DFT results

the IrPTe(010) surface (Pmn2$_{1}$) (19.6 Å thin film) was studied in DFT-r2SCAN, where its work function equals 4.9 eV.

Within DFT-r2SCAN, the (110) surface of IrCo2Al (P4/mmm) (5.5 Å film) is found to have a work function of 4.5 eV.

Within DFT-r2SCAN, the AgAu$_{2}$RhSc$_{4}$(11$\bar{2}$0) surface (R$\bar{3}$m) (9.4 Å thin film) is found to have a work function of 3.5 eV.

A slab cut parallel to the (110) plane of CuIr (t$_{film}$ ≈ 8 Å, surface ∥ parent {110}_tet, Ni replacing the outermost Cu) was studied in DFT-r2SCAN (remark: doubtful), where its work function equals 5.2 eV.

A neutral Mo vacancy defect (next to 6 Se) in a sheet of Mo$_{2}$NbSe$_{4}$Te$_{2}$ (periodic cell with 27 atoms) was studied in r²SCAN+SOC, where its work function equals 5.1 eV.

Within r²SCAN+rVV10, the (110) surface of MnPd2Sn (Fm-3m) (8.9 Å film) is found to have a work function of 4.5 eV.

the CuTi$_{3}$Zn$_{2}$(110) surface (P4/mmm) (7.8 Å thin film) was studied in r²SCAN+D3(BJ), where its work function equals 4.0 eV.

Within DFT-PBEsol, a slab cut parallel to the (0001) plane of Mg$_{4}$PdZn$_{2}$ (thickness ≈ 7 Å, indices referred to the ordered cell, In substituted for the outermost Mg) is found to have a work function of 4.5 eV.

the Ga$_{3}$V$_{5}$(100) surface (I$\bar{4}$m2) (7.3 Å thin film) was studied in DFT-r2SCAN, where its work function equals 4.4 eV.

The (10-10) surface of Fe2Co3Ge (P-3m1) (13.8 Å film) was studied in DFT-PBEsol, where its work function equals 4.4 eV.

Within DFT-r2SCAN, the Mo$_{3}$N$_{4}$Ta$_{2}$W(110) surface (P4mm) (6.4 Å thin film) is found to have a work function of 3.6 eV.

Within DFT-HSE06, the Nb$_{2}$Sn(001) surface (I4/mmm) (4.5 Å thin film) is found to have a work function of 3.4 eV.